Calculated properties

Compound  Space group  System  Functional  Remark  Result
Ge(001)-2×1 with adsorbed Cl on all spectator sites  -  band of the rock of SiH3 bonded to Ge (2 modes per cell) at the reacting site after the step SiH4(g) → SiH3* + H* (at the two atoms of one dimer (bare Ge and bare Ge)), cell area 2.6 nm²  GGA-PBEsol  the product may have lower forms  harmonic vibrational frequency (intensity-weighted average) 477 cm⁻¹
CoSi<sub>2</sub>(111) with Si–Co–Si trilayer termination and 0.9 S atoms nm⁻² adsorbed on the initially clean surface  -  1.10 nm² surface cell  r2SCAN+rVV10  -  E<sub>vac</sub> − E<sub>F</sub> 5.41 eV; work function shift with respect to the unmodified surface 0.08 eV
wurtzite GaN with Zn on 4.17% of the cation sites and Sn on 4.17% of the cation sites  -  stress-free, one quasi-random Ga44Zn2Sn2N48 cell, uniform polarization reversal through the layered hexagonal structure  r2SCAN+rVV10  -  anion switching displacement relative to the cations (mean) 1.280 Å; path-averaged dynamical charge of the anion -2.97 e
BP  F-43m  fully relaxed (111)[1-10] shear deformation  r²SCAN  -  B-P bond length (most elongated bond of this type) under a shear strain of 38.5% 2.256 Å
bixbyite In<sub>2</sub>O<sub>3</sub>  Ia-3  Se substitutional on O, charge +1, spin 1/2, about C1 symmetry, nucleus: O with 4 In at 2.13 to 2.27 Å, 3.19 Å from the atom with the most spin  r2SCAN on HSE06 geometries  this charge is never the stable one; in a test radical the isotropic part was over 25% off the all-electron value  isotropic ¹⁷O hyperfine constant A<sub>iso</sub> -25.0 MHz; uniaxial hyperfine constant b of the oxygen-17 nucleus (A∥ = a + 2b) -9.57 MHz
ZnO (P63mc) with Ti on 6.25% of the Zn sites (2.6×10²¹ cm⁻³)  -  periodic array of neutral dopants, at the undoped r2SCAN lattice, site symmetry m, no spin-orbit coupling  TASK on r2SCAN geometries  not checked against measurements; another form is close in energy, and other methods may prefer it  mean position of the second-lowest majority-spin-channel Ti-d state in the conduction band with respect to the valence-band top 3.81 eV; bottom of the second-lowest majority-spin titanium d level in the conduction band above the valence band edge 3.43 eV; upper band edge of the 2nd-lowest Ti d level (majority spin) in the CB above the VB edge 4.55 eV; occupied fraction of the second-lowest majority-spin Ti d-like level in the CB 3 %; Ti character of the second-lowest majority-spin Ti d resonance in the conduction band 79 %
AlF<sub>3</sub>/α-AlF<sub>3</sub>(01-12) with one AlF<sub>3</sub> unit added  -  ligand transfer F* + SOCl2 → Cl* + SOFCl, which hands Cl to the added Al atom (originally bonded to 5 F), 1.92 nm² surface cell  rev-vdW-DF2//r2SCAN+rVV10  not checked against measurements  binding energy of the reactant on the surface before reaction (negative if bound) -1.24 eV; net reaction energy including product desorption, relative to the separated reactants 0.54 eV; reaction energy from the separated reactants to the adsorbed products, before desorption -0.65 eV; E<sub>des</sub>(product) 1.19 eV; reaction energy from the separated reactants to the separated products, in the surface's lowest form found 0.33 eV
ZnO  -  diffusion of the S<sub>O</sub>-V<sub>O</sub> complex, path: the lowest for long-range travel within one plane, charge +2  GGA-PBEsol  a rival form or path lies close; not checked against measurements  lowest principal value of the elastic dipole difference, saddle point minus orientation-averaged ground state (positive = expansive) -9.6 eV; second-largest eigenvalue of the migration dipole tensor P<sub>sad</sub> − ⟨P<sub>gs</sub>⟩, ground state averaged over its orientations, positive sign for dilation -4.0 eV; largest eigenvalue of ΔP<sub>ij</sub> = P<sub>ij</sub>(saddle) − ⟨P<sub>ij</sub>(ground state)⟩ averaged over orientations (positive for lattice expansion) -0.3 eV
amorphous 1:2:1 indium-gallium-zinc oxide  -  Ga atom (neighbours O at 1.82, 1.87 and 1.89 Å; H at 1.58 Å; nearest metal Zn at 2.86 Å; 1.58 Å from the defect) at an O vacancy with one H 2.0 Å away (charge 0; as H on metal; the missing O was bonded to 2 Ga and 1 Zn; the metals nearest to the vacant site are Ga at 1.6 Å, Zn at 2.1 Å, Ga at 2.3 Å, Ga at 3.1 Å and Zn at 3.1 Å)  LAK on r2SCAN geometries  a learned potential made the glass; this form is never the stable one in HSE06  s-orbital spin population in the atom's PAW sphere 0.003 electrons; spin-up minus spin-down p occupancy of the atom's PAW sphere 0.009 electrons; atomic d spin population ρ<sub>d</sub> within the PAW radius 0.001 electrons
ZrSiO<sub>4</sub>  I4<sub>1</sub>/amd  defect pair of a F substitutional on O and a F substitutional on O, charge +1, spin 1/2, about C2 symmetry, nucleus: O with 1 Si at 1.63 Å and 2 Zr at 2.13 to 2.26 Å, 4.35 Å from the atom with the most spin, mean of 2 alike  HSE06  this charge is never the stable one  smallest-magnitude principal value of the ¹⁷O hyperfine tensor -1.15 MHz; intermediate-magnitude principal value of the ¹⁷O hyperfine tensor -1.18 MHz; largest-magnitude principal value of the ¹⁷O hyperfine tensor -1.65 MHz; A<sub>iso</sub>^core(¹⁷O) -0.01 MHz
single oxygen vacancy with 2 extra H near the amorphous HfO<sub>2</sub>/amorphous SiO<sub>2</sub> heterointerface (model 2)  -  within non-crystalline HfO<sub>2</sub>, 0.3 Å from interface no. 1  r²SCAN  one site in one model; a lower structure may be missing; includes a wider rearrangement of the stack; its depth differs with its charge; not checked against measurements  E<sub>b</sub> relative to 2 free H atoms (positive if bound), at fixed charge q = +2 4.72 eV; E<sub>b</sub> relative to 2 free H atoms (positive if bound), E<sub>F</sub> at midgap of a-HfO<sub>2</sub> 4.72 eV
MgO  Fm-3m  Na on Mg's site next to Sc on Mg's site, charge 0, atom: Sc with 6 O at 2.08 to 2.13 Å, part of the defect  PBEsol ΔSCF on r2SCAN geometries  such values missed their lab check, which had only other elements  Sc 2p core-level shift with respect to Sc_Mg in the +1 charge state -0.44 eV